monoclinic Ca2MgFeSi4O12 (C2, No. 5) was studied in r²SCAN+U, where its DOS effective mass m_d* of the conduction band equals 3.6 m_e, its conduction-band effective DOS at room temperature equals 1.7e+20 cm⁻³, its energy offset of the next same-spin conduction band equals 0.00 eV, its hole DOS mass m_dh equals 24 m_e, its effective valence band density of states (300 K) equals 3e+21 cm⁻³ and its E(VB) − E(VB−1) in the spin channel of the valence-band maximum equals 1.37 eV.
orthorhombic La4GaGe3 (Pmm2, No. 25) was studied in DFT-r2SCAN, where its heat of formation equals -0.9 eV per atom.
MgAu5Zn2 (Fmm2) was studied in DFT-r2SCAN, where its plasma frequency equals 7.42 eV, its square root of the mean-square Fermi velocity equals 11.1 ×10⁵ m/s, its bulk resistivity × electron mean free path equals 10.5 ×10⁻¹⁶ Ω m², its lowest plasma frequency ω_p equals 7.17 eV, its ω_p,max equals 7.86 eV and its resistivity–mean free path product along the best axis equals 9.81 ×10⁻¹⁶ Ω m².
LaAu10Zn2 (Fmmm) was studied in DFT-r2SCAN, where its electronic density of states at the Fermi level N(E_F) equals 0.28 per eV per atom.
BaCuScTe2S (Cmcm) was studied in r²SCAN+rVV10, where its electron occupation of the 5s subshell per tellurium atom equals 1.8, its normalized first moment of the occupied Te 5s projected density of states about the VBM equals -11.01 eV, its electron occupation of the 5p subshell per tellurium atom equals 5.0, its normalized first moment of the occupied Te 5p projected density of states about the VBM equals -2.59 eV, its electron occupation of the 3p subshell per sulfur atom equals 5.1 and its normalized first moment of the occupied S 3p projected density of states about the VBM equals -3.72 eV.
orthorhombic CoOBr2 (Immm, No. 71) was studied in r²SCAN+U+rVV10, where its volume per atom equals 20 A^3/atom.
Within DFT-r2SCAN, tetragonal Hf5Mn4Ga (P4/mmm, No. 123) is found to have a nearest-neighbour Hf–Mn distance of 2.71 Å and a nearest-neighbour Hf–Ga distance of 2.85 Å.
orthorhombic Fe6RhPt5 (Immm, No. 71) was studied in DFT-r2SCAN, where its nearest-neighbour Fe–Rh distance equals 2.65 Å and its nearest-neighbour Fe–Pt distance equals 2.66 Å.
NbNiRuRh (Pmmm) was studied in DFT-r2SCAN, where its net spin moment equals 0.1 μB per atom.
monoclinic Ag2GaSe2S (Cc, No. 9) was studied in DFT-r2SCAN, where its modulus of rigidity (G) equals 12.1 GPa, its tensile modulus equals 34.1 GPa, its Poisson ratio (ν) equals 0.40, its crystallographic density D_x equals 5.45 g/cc, its bulk modulus equals 59.0 GPa and its A^U equals 1.4.
triclinic Y6RuBr10 (P-1, No. 2) was studied in r²SCAN+rVV10, where its electron band mass equals 9.10 m_e.
Within DFT-r2SCAN, tetragonal TiPd2Ag (P4/mmm, No. 123) is found to have an average Bader volume per Ti atom of 9.7 Å3, an average Bader volume per Pd atom of 18.3 Å3 and an average Bader volume per Ag atom of 16.4 Å3.
Within r²SCAN+rVV10, tetragonal Cu2WTe4 (I-42m, No. 121) is found to have a modulus of rigidity (G) of 18.1 GPa, a tensile modulus of 44.1 GPa, a Poisson ratio (ν) of 0.22, a crystallographic density D_x of 7.01 g/cc, a bulk modulus of 24.6 GPa and an A^U of 0.82.
tetragonal Rh12Ir3Pt (P4/mmm, No. 123) was studied in DFT-r2SCAN, where its CIE 1976 lightness equals 92, its a* equals -1, its CIE b* equals 3 and its C* equals 3.
Within DFT-r2SCAN, HfCo2B2 (I4/mmm) is found to have a ρλ along the worst axis of 12.7 ×10⁻¹⁶ Ω m².
hexagonal YZnIn (P-6m2, No. 187) was studied in DFT-r2SCAN, where its unscreened Drude plasma frequency ħω_p equals 4.88 eV, its minimum unscreened ħω_p over polarizations equals 4.55 eV, its lowest plasmon excitation energy equals 12.96 eV, its solar-weighted absorptance of an optically thick sample equals 46 %, its visible transmittance T_vis at a film thickness of 10 nm equals 33 % and its spectral width of the indefinite-permittivity range equals 0.00 eV.
Within DFT-r2SCAN, hexagonal Mg6PdCd2 (P-62m, No. 189) is found to have an electronic density of states at the Fermi level N(E_F) of 0.34 per eV per atom.
orthorhombic Gd2Rh2Cd (Immm, No. 71) was studied in DFT-r2SCAN, where its net spin moment equals 2.9 μB per atom.
orthorhombic BaAgZnIn2 (Imm2, No. 44) was studied in DFT-r2SCAN, where its imaginary dielectric function ε_2 (interband only) at 3 eV equals 9.0 and its imaginary dielectric function ε_2 (interband only) at 5 eV equals 5.1.
monoclinic Ca2AlTiO5 (Cc, No. 9) was studied in r²SCAN+U, where its net spin moment equals 0.1 μB per atom.
Sr8ON3 (P63mc) was studied in r²SCAN+rVV10, where its net spin moment equals 0.1 μB per atom.
Within DFT-r2SCAN, tetragonal MgIn (I41/amd, No. 141) is found to have an unscreened Drude plasma frequency ħω_p of 8.37 eV, a minimum unscreened ħω_p over polarizations of 8.04 eV, a lowest plasmon excitation energy of 11.34 eV, a −Re(ε)/Im(ε) at a wavelength of 633 nm of 1.4, a solar-weighted absorptance of an optically thick sample of 15 % and a visible transmittance T_vis at a film thickness of 10 nm of 13 %.
Within DFT-r2SCAN, Hf3Ni2Pd2As4 (Pm) is found to have an electronic density of states at the Fermi level N(E_F) of 0.096 per eV per atom.
rhombohedral ordered PbSe0.25S0.75 (R-3m, No. 166) was studied in r²SCAN+rVV10, where its electron band mass equals 0.18 m_e.
Within DFT-r2SCAN, orthorhombic Sr3In4 (Immm, No. 71) is found to have an unscreened Drude plasma frequency ħω_p of 3.89 eV, a minimum unscreened ħω_p over polarizations of 1.85 eV, a lowest plasmon excitation energy of 10.45 eV, a −Re(ε)/Im(ε) at a wavelength of 633 nm of 0.20, a solar-weighted absorptance of an optically thick sample of 41 % and a visible transmittance T_vis at a film thickness of 10 nm of 28 %.
orthorhombic LaNpF6 (Amm2, No. 38) was studied in r²SCAN+U, where its net magnetization equals 0.43 T.
Within DFT-r2SCAN, trigonal VFe3Si2 (P-3m1, No. 164) is found to have a volume per atom of 11 A^3/atom.
SrMg6Sn6 (Immm) was studied in DFT-r2SCAN, where its average Bader volume per Sr atom equals 20.1 Å3, its average Bader volume per Mg atom equals 7.6 Å3 and its average Bader volume per Sn atom equals 43.6 Å3.
Within DFT-HSE06, cubic CaSnF6 (Fm-3m, No. 225) is found to have a calculated E_g of 8.1 eV.
NaCeOsH6 (F-43m) was studied in r²SCAN shifted to the HSE06 gap, where its long-wavelength limit of the optical refractive index n_∞ equals 2.10, its high-frequency relative permittivity equals 4.41, its real part of the complex refractive index at 589 nm equals 2.16, its Abbe coefficient equals 25, its optical absorption edge at 1 μm⁻¹ (direct transitions only) equals 3.40 eV and its calculated onset energy in excess of the band gap E_g equals 0.13 eV.
triclinic C10H10Cl6CoN2 (P-1, No. 2) was studied in r²SCAN+rVV10, where its nearest-neighbour N–H distance equals 1.03 Å, its nearest-neighbour H–C distance equals 1.08 Å, its minimum C–C interatomic distance equals 1.38 Å, its nearest-neighbour C–Cl distance equals 1.72 Å and its nearest-neighbour Co–Cl distance equals 2.25 Å.
triclinic KPbPtBr6 (P1, No. 1) was studied in r²SCAN+rVV10, where its volume per atom equals 30 A^3/atom.